{"formula": "Li2BaIr3 intermetallic", "sg": "P6/mmm", "xc": "GGA-PBE", "largest atom-resolved magnetic moment [μB]": 0.44, "net magnetization [T]": 0.00, "absolute spin polarisation at the Fermi level [%]": 0.0, "energy of the lowest non-ferromagnetic order relative to the ferromagnetic state [meV per magnetic atom]": -2}